Computed values

Compound	Space group	Case	Theory	Remark	Result
LuSF	R-3m, no. 166	holes	r2SCAN with spin–orbit coupling	-	thermopower S with 1e+18 carriers/cm³ at 900 K 675 μV K⁻¹; thermopower S with 1e+19 carriers/cm³ at 900 K 478 μV K⁻¹; thermopower S with 1e+20 carriers/cm³ at 900 K 286 μV K⁻¹; thermopower S with 1e+21 carriers/cm³ at 900 K 116 μV K⁻¹
MnAg2TeO6	R3, no. 146	-	r2SCAN+U	without LO-TO splitting	maximum zone-center phonon frequency (no LO-TO splitting) 656 cm^-1
Zr2HfN3	P-3m1, no. 164	-	r2SCAN	-	average volume per atom 11.9 Å³/atom
BaGeV2O8	P-3, no. 147	temp. 600 K	r2SCAN	-	lattice thermal conductivity along the a axis within a single 100 nm grain 1.7 W/m-K; lattice thermal conductivity along the b axis within a single 100 nm grain 1.7 W/m-K; lattice contribution to the thermal conductivity along c within one grain of size 100 nm 0.99 W/m-K